Simulation summary

We ran PET-OMat-S (machine-learned potential) on monoclinic ZnSn5SSe5 [Pm, monoclinic] and found that its bulk elastic modulus is 19 GPa.
We ran Stillinger-Weber (force field) on monoclinic Hg2SSe [Cm, monoclinic] and found that its bulk elastic modulus is 59 GPa.